First-principles data

Q: What does transition-state theory on optB88-vdW//r2SCAN+rVV10 give for the reaction EtSH → SEt* + H* (by S-H scission; EtSH = ethanethiol) on amorphous Al2O3 with 7.2 OH per nm² (1.11 nm² cell, gas at 10 Pa) (remark: r2SCAN+rVV10 missed its lab check on sticking probabilities; one patch of a glass that a learned potential made; the product can fall back, so it assumes a further step that takes 1 s; the slab has a lower form; with estimated vibrations)?
A: The log10 of the net turnover frequency in s⁻¹ at 150 °C, neglecting competing reactions is -11.0, the log10 of the net turnover frequency in s⁻¹ at 250 °C, neglecting competing reactions is -11.6, the log10 of the net turnover frequency in s⁻¹ at 350 °C, neglecting competing reactions is -11.9 and the log10 of the net turnover frequency in s⁻¹ at 450 °C, neglecting competing reactions is -12.2.

Q: What does transition-state theory on rev-vdW-DF2//r2SCAN+rVV10 give for the reaction Mo(NMe2)4 → Mo(NMe2)3* + NMe2* (Mo(NMe2)4 = tetrakis(dimethylamido)molybdenum) on bare Cu(111) (0.88 nm² cell, gas at 10 Pa) (remark: this method missed its lab check on sticking probabilities; crowded by its periodic images; the product can fall back, so it assumes a further step that takes 1 s; the saddle may be that of another motion)?
A: The log10 of the net turnover frequency in s⁻¹ at 150 °C, neglecting competing reactions is -0.9, the log10 of the net turnover frequency in s⁻¹ at 250 °C, neglecting competing reactions is -3.8, the log10 of the net turnover frequency in s⁻¹ at 350 °C, neglecting competing reactions is -5.8 and the log10 of the net turnover frequency in s⁻¹ at 450 °C, neglecting competing reactions is -7.1.

Task: estimate the transition-state theory on r2SCAN+rVV10 result for the reaction HfI4 → HfI3* + I* at a full inhibitor layer of aniline (bound by aniline → C6H6N* + ½ H2; 2.0 per nm²), less one molecule per cell, on clean (110) facet of W (cell footprint 1.48 nm², gas pressure set to 10 Pa) (remark: not checked against measurements; from a constrained structure, not a true saddle; the product can fall back, so it assumes a further step that takes 1 s; with estimated vibrations).
Answer: log10 of the net turnover frequency in s⁻¹ at 150 °C, neglecting competing reactions 2.6, log10 of the net turnover frequency in s⁻¹ at 250 °C, neglecting competing reactions 2.2 and log10 of the net turnover frequency in s⁻¹ at 350 °C, neglecting competing reactions 2.0

Task: estimate the transition-state theory on r2SCAN+rVV10 result for the reaction N-H* + Ru(EtCp)2 → N-Ru(EtCp)* + EtCpH (Ru(EtCp)2 = bis(ethylcyclopentadienyl)ruthenium) at a full inhibitor layer of benzotriazole (bound by benzotriazole + NH2* → C6H4N3* + NH3; 3.4 per nm²) on a-Si₃N₄ with 4.3 NH₂/nm² and 4.3 NH/nm² (cell footprint 1.16 nm², gas pressure set to 10 Pa) (remark: not checked against measurements; a structure isn't fully relaxed; from a constrained structure, not a true saddle; its edge-sharing tetrahedra may be unusually reactive; one patch of a glass that a learned potential made; the final products' energy is unknown; the slab has a lower form; with estimated vibrations).
Answer: log10 of the net turnover frequency in s⁻¹ at 150 °C, neglecting competing reactions -70.1, log10 of the net turnover frequency in s⁻¹ at 250 °C, neglecting competing reactions -56.9 and log10 of the net turnover frequency in s⁻¹ at 350 °C, neglecting competing reactions -48.0

Q: What does transition-state theory on HSE06-D3(BJ)//r2SCAN+rVV10 give for the reaction Ru(tmm)(CO)3 → Ru(tmm)(CO)2* + CO (Ru(tmm)(CO)3 = tricarbonyl(trimethylenemethane)ruthenium) at a full inhibitor layer of 1,3-dimethylimidazol-2-ylidene (bound by IMe + H* → C5H9N2*; 0.7 per nm²) on amorphous SiO2 with 4.1 OH per nm² (1.45 nm² cell, gas at 10 Pa) (remark: not checked against measurements; from a constrained structure, not a true saddle; one patch of a glass that a learned potential made; the slab has a lower form; with estimated vibrations)?
A: The log10 of the net turnover frequency in s⁻¹ at 150 °C, neglecting competing reactions is -14.1, the log10 of the net turnover frequency in s⁻¹ at 250 °C, neglecting competing reactions is -11.8 and the log10 of the net turnover frequency in s⁻¹ at 350 °C, neglecting competing reactions is -10.1.

Task: estimate the transition-state theory on optB88-vdW//r2SCAN+rVV10 result for the reaction Cl* + MoOCl4 → MoOCl5* (bound by one of its O in the place of that Cl) on chlorinated monoclinic HfO₂(-111) surface with 2.3 terminal and 6.9 bridging Cl atoms per nm² (cell footprint 1.31 nm², gas pressure set to 10 Pa) (remark: r2SCAN+rVV10 missed its lab check on sticking probabilities; includes the strain of a crowded layer; the product can fall back, so it assumes a further step that takes 1 s).
Answer: log10 of the net turnover frequency in s⁻¹ at 150 °C, neglecting competing reactions -11.9, log10 of the net turnover frequency in s⁻¹ at 250 °C, neglecting competing reactions -12.2, log10 of the net turnover frequency in s⁻¹ at 350 °C, neglecting competing reactions -12.4 and log10 of the net turnover frequency in s⁻¹ at 450 °C, neglecting competing reactions -12.6

Task: estimate the transition-state theory on optB88-vdW//r2SCAN+rVV10 result for the reaction Hf(NMe2)4 → C8H23HfN4* + H* (by C-H scission; Hf(NMe2)4 = tetrakis(dimethylamido)hafnium) at a full inhibitor layer of (dimethylamino)trimethylsilane (bound by SiMe3(NMe2) → SiC5H14N* + ½ H2; 1.9 per nm²) on clean (0001) facet of Ru (cell footprint 1.57 nm², gas pressure set to 10 Pa) (remark: not checked against measurements; assumes that the H is carried off; the inhibitors move aside, over an unknown barrier; with estimated vibrations).
Answer: log10 of the net turnover frequency in s⁻¹ at 150 °C, neglecting competing reactions -8.9, log10 of the net turnover frequency in s⁻¹ at 250 °C, neglecting competing reactions -8.5 and log10 of the net turnover frequency in s⁻¹ at 350 °C, neglecting competing reactions -8.2

Q: What does transition-state theory on r2SCAN+rVV10 give for the reaction Hf(NO3)4 → Hf(NO3)3* + NO3* on Cu₂O(100) with 5.6 bridging OH per 100 Å² (model for the native oxide on copper) (cell footprint 1.43 nm², gas pressure set to 10 Pa) (remark: this method missed its lab check on sticking probabilities; the product can fall back, so it assumes a further step that takes 1 s; with estimated vibrations)?
A: The log10 of the net turnover frequency in s⁻¹ at 150 °C, neglecting competing reactions is -2.5, the log10 of the net turnover frequency in s⁻¹ at 250 °C, neglecting competing reactions is -0.1, the log10 of the net turnover frequency in s⁻¹ at 350 °C, neglecting competing reactions is -1.2 and the log10 of the net turnover frequency in s⁻¹ at 450 °C, neglecting competing reactions is -3.1.

Task: estimate the transition-state theory on r2SCAN+rVV10 result for the reaction Mo(NMe2)4 → C8H23MoN4* + H* (by C-H scission; Mo(NMe2)4 = tetrakis(dimethylamido)molybdenum) at a full inhibitor layer of aniline (bound by aniline → C6H6N* + ½ H2; 2.6 per nm²) on clean (110) facet of Mo (cell footprint 1.54 nm², gas pressure set to 10 Pa) (remark: not checked against measurements; an unconfirmed saddle; assumes that the H is carried off; other bonds change too; the inhibitors move aside, over an unknown barrier; with estimated vibrations).
Answer: log10 of the net turnover frequency in s⁻¹ at 150 °C, neglecting competing reactions -20.2, log10 of the net turnover frequency in s⁻¹ at 250 °C, neglecting competing reactions -17.4 and log10 of the net turnover frequency in s⁻¹ at 350 °C, neglecting competing reactions -15.4